formula  space group  case  method  surface energy [J m⁻²]
B1 AlN  -  (110) surface, 21.5-Å-thick slab  SevenNet-l3i5 (machine-learned potential)  3.0
MnP-type ZrTe  Pnma  (001) surface, 14.1-Å-thick slab  PET-OMat-S (machine-learned potential)  0.9
rhombohedral AgCoO₂  R3̄m  (112̄0) surface, 4.3-Å-thick slab  GGA-PBEsol  1.6
CaZrNP  R3m  (11-20) surface, 7.1 Å film  GGA-PBE  0.9